First-principles data

With r2SCAN meta-GGA, we obtain for ZnO (P63mc) with F on 6.25% of the O sites (2.6×10²¹ cm⁻³) (periodic array of neutral dopants, at the undoped r2SCAN lattice, no spin-orbit coupling) (remark: the same calculation in HSE06 missed its lab check) a Fermi level above the valence band edge of 2.781 eV, a rise of the absorption edge of 1.778 eV, an optical effective mass of the electrons of 0.594 m_e and a unscreened plasma energy of 2.48 eV.
Calculations on 3C-SiC:P (F-43m, 1.56% of C sites, [P] = 7.6×10²⁰ cm⁻³) (periodic dopants in the neutral charge state, lattice vectors of the r2SCAN-relaxed undoped host, spin-orbit effects omitted) with TASK on r2SCAN geometries (remark: the same calculation in HSE06 missed its lab check) yield a Fermi level above the valence band edge of 2.346 eV, an optical effective mass of the electrons of 0.321 m_e and a unscreened plasma energy of 1.80 eV.
With HSE06 on r2SCAN geometries, we obtain for Ge (Fd-3m) with P on 0.781% of the Ge sites (3.4×10²⁰ cm⁻³) (periodic array of neutral dopants, at the undoped r2SCAN lattice, no spin-orbit coupling, conduction band edge taken at L) (remark: this method missed its lab check; the Fermi level is uncertain; the sampled k-points may miss some valleys) a Fermi level above the valence band edge of 0.969 eV and a rise of the absorption edge of 0.299 eV.
With TASK on r2SCAN geometries, we obtain for Te-substituted Ge (Fd-3m, dopant site fraction 3.12%, dopant density 1.4×10²¹ cm⁻³) (periodic dopants in the neutral charge state, undoped r2SCAN lattice vectors, spin-orbit effects omitted, bottom of the conduction band taken at L) (remark: the same calculation in HSE06 missed its lab check; the band is ill-defined at some k-points; the sampled k-points may miss some valleys) a Fermi level above the valence band edge of 1.352 eV and a rise of the absorption edge of 0.738 eV.
With r2SCAN meta-GGA, we obtain for InGaZnO4 (R3m) with Ta on 25% of the Ga sites (3.1×10²¹ cm⁻³) (crystal with Ga and Zn in separate layers, periodic array of neutral dopants, at the undoped r2SCAN lattice, no spin-orbit coupling) (remark: the same calculation in HSE06 missed its lab check; the band is ill-defined, so it's taken as rigid; dopant states pin the Fermi level, so the carrier count is an estimate) a Fermi level above the valence band edge of 4.127 eV and a rise of the absorption edge of 2.375 eV.
With LAK on r2SCAN geometries, we obtain for ZnO (P63mc) with Ti on 2.78% of the Zn sites (1.2×10²¹ cm⁻³) (periodic array of neutral dopants, at the undoped r2SCAN lattice, no spin-orbit coupling) (remark: the same calculation in HSE06 missed its lab check) a Fermi level above the valence band edge of 3.028 eV, a rise of the absorption edge of 1.775 eV, an optical effective mass of the electrons of 0.595 m_e and a unscreened plasma energy of 2.33 eV.
With r2SCAN meta-GGA, we obtain for InGaZnO4 (space group R3m) with 4% Ti substitution on the Ga sublattice (4.9×10²⁰ cm⁻³) (crystalline, Ga and Zn in distinct layers, ordered neutral dopants, lattice constants fixed at pristine r2SCAN values, SOC neglected) (remark: the same calculation in HSE06 missed its lab check) a Fermi level above the valence band edge of 2.563 eV, a rise of the absorption edge of 0.821 eV, an optical effective mass of the electrons of 0.361 m_e and a unscreened plasma energy of 1.37 eV.
Calculations on O-substituted GaN (P63mc, N-site dopant fraction 2.08%, dopant density 9.2×10²⁰ cm⁻³) (periodic dopants in the neutral charge state, lattice vectors of the r2SCAN-relaxed undoped host, spin-orbit effects omitted) with TASK on r2SCAN geometries (remark: the same calculation in HSE06 missed its lab check) yield a Fermi level above the valence band edge of 4.002 eV, a rise of the absorption edge of 1.181 eV, an optical effective mass of the electrons of 0.412 m_e and a unscreened plasma energy of 1.75 eV.
With LAK on r2SCAN geometries, we obtain for InAs (F-43m) with Se on 3.12% of the As sites (5.6×10²⁰ cm⁻³) (periodic array of neutral dopants, at the undoped r2SCAN+rVV10 lattice, no spin-orbit coupling) (remark: the same calculation in HSE06 missed its lab check; the sampled k-points may miss some valleys) a Fermi level above the valence band edge of 1.762 eV, a rise of the absorption edge of 1.281 eV, an optical effective mass of the electrons of 0.255 m_e and a unscreened plasma energy of 1.73 eV.
With r2SCAN meta-GGA, we obtain for SiGe (F-43m) with Sb on 3.12% of the Si sites (7.3×10²⁰ cm⁻³) (ordered alloy, periodic array of neutral dopants, at the undoped r2SCAN lattice, no spin-orbit coupling) (remark: the same calculation in HSE06 missed its lab check) a Fermi level above the valence band edge of 0.986 eV, an optical effective mass of the electrons of 0.375 m_e and a unscreened plasma energy of 1.64 eV.
With TASK on r2SCAN geometries, we obtain for heavily doped InGaZnO4 (R3m) in which 3.1×10²¹ tin atoms per cm³ replace 25% of the gallium atoms (crystalline, Ga and Zn in distinct layers, ordered neutral dopants, lattice constants fixed at pristine r2SCAN values, SOC neglected) (remark: the same calculation in HSE06 missed its lab check; the Fermi level is uncertain) a Fermi level above the valence band edge of 3.949 eV and a rise of the absorption edge of 1.287 eV.
With LAK on r2SCAN geometries, we obtain for InAs (F-43m) with S on 6.25% of the As sites (1.1×10²¹ cm⁻³) (periodic array of neutral dopants, at the undoped r2SCAN+rVV10 lattice, no spin-orbit coupling) (remark: the same calculation in HSE06 missed its lab check; the sampled k-points may miss some valleys) a Fermi level above the valence band edge of 1.820 eV, a rise of the absorption edge of 1.338 eV, an optical effective mass of the electrons of 0.271 m_e and a unscreened plasma energy of 2.38 eV.
With LAK on r2SCAN geometries, we obtain for bulk SiGe (F-43m) in which 3.12% of the germanium sites are occupied by bismuth (impurity density 7.3×10²⁰ cm⁻³) (ordered alloy, neutral dopants in a periodic supercell, undoped r2SCAN lattice parameters, without SOC) (remark: the same calculation in HSE06 missed its lab check) a Fermi level above the valence band edge of 1.248 eV.
Calculations on In2O3 (cubic, Ia-3) with a substitutional Sn content of 4.8×10²⁰/cm³ (1.56% of In lattice sites) (uncharged dopants in a regular array, each next to 6 oxygen atoms, r2SCAN lattice as before doping, point symmetry -3 at the dopant, SOC ignored) with TASK on r2SCAN geometries (remark: the same calculation in HSE06 missed its lab check; another form is close in energy, and other methods may prefer it) yield a Fermi level above the valence band edge of 3.368 eV, a rise of the absorption edge of 0.712 eV, an optical effective mass of the electrons of 0.346 m_e and a unscreened plasma energy of 1.38 eV.
With LAK on r2SCAN geometries, we obtain for Te-substituted GaN (P63mc, N-site dopant fraction 1.39%, dopant density 6.1×10²⁰ cm⁻³) (periodic dopants in the neutral charge state, lattice vectors of the r2SCAN-relaxed undoped host, spin-orbit effects omitted) (remark: the same calculation in HSE06 missed its lab check) a Fermi level above the valence band edge of 3.554 eV, a rise of the absorption edge of 0.976 eV, an optical effective mass of the electrons of 0.378 m_e and a unscreened plasma energy of 1.49 eV.
Calculations on SnO2:F (P42/mnm, 1.04% of O sites, [F] = 5.7×10²⁰ cm⁻³) (periodic dopants in the neutral charge state, lattice vectors of the r2SCAN-relaxed undoped host, spin-orbit effects omitted) with TASK on r2SCAN geometries (remark: the same calculation in HSE06 missed its lab check) yield a Fermi level above the valence band edge of 3.430 eV, a rise of the absorption edge of 0.906 eV, an optical effective mass of the electrons of 0.359 m_e and a unscreened plasma energy of 1.49 eV.